r2SCAN ΔSCF on r2SCAN+rVV10 geometries gives a Se atom (in HSe; bonded to H, and to Ge of the surface) of reacted H2Se (split into HSe (on Ge) and H (on Ge)) on clean Ge(100)-p(2×2) surface with asymmetric dimers (surface coverage 0.78 nm⁻²) (remark: not checked against measurements; other products may be lower) a XPS chemical shift of Se 3d5/2 vs. Se bonded to 2 H in H2Se(g) of -3.43 eV, a ΔBE_initial(Se 3d5/2) vs. Se bonded to 2 H in H2Se(g) of -0.39 eV and a final-state effect on the Se 3d5/2 core-electron binding energy shift from Se bonded to 2 H in gaseous H2Se of -3.04 eV.